Calculated properties

Q: What does DFT-r2SCAN give for Nb₂OsPtSn₂ (#122)?
A: The Nb 4d orbital occupancy per atom is 4.1, the centre of gravity of the occupied Nb 4d states with respect to the top of the valence band is -2.14 eV, the Os 5d orbital occupancy per atom is 7.1, the centre of gravity of the occupied Os 5d states with respect to the top of the valence band is -2.39 eV, the Pt 5d orbital occupancy per atom is 8.8 and the centre of gravity of the occupied Pt 5d states with respect to the top of the valence band is -4.17 eV.

Q: What does DFT-r2SCAN give for Ni9InGa2 (P4/mmm)?
A: The Ni 3d orbital occupancy per atom is 8.8, the mean energy of the filled nickel 3d states measured from the Fermi level is -1.90 eV, the In 5s orbital occupancy per atom is 1.3, the mean energy of the filled indium 5s states measured from the Fermi level is -6.75 eV, the In 5p orbital occupancy per atom is 2.4 and the mean energy of the filled indium 5p states measured from the Fermi level is -4.12 eV.

Task: estimate the DFT-r2SCAN result for NaVTeO₆ (#163).
Answer: O 2p orbital occupancy per atom 4.9 and centre of gravity of the occupied O 2p states with respect to the top of the valence band -1.97 eV

Task: estimate the DFT-r2SCAN result for NbCoRhPd (#47).
Answer: Pd 4d orbital occupancy per atom 9.1 and mean energy of the filled palladium 4d states measured from the Fermi level -4.06 eV